Simulation summary

Crystal & Symmetry & Case & Functional & Electron affinity χ [eV] \\
\hline
(010)-oriented Cu$_{2}$InAlSeS$_{3}$ surface & P1 & terminated by Se over In, from the bulk band edges & HSE06 & 4.0 \\
(100)-oriented MnOF$_{2}$ surface & P2$_{1}$/c & terminated by F over Mn, from the bulk band edges & HSE06 & 5.1 \\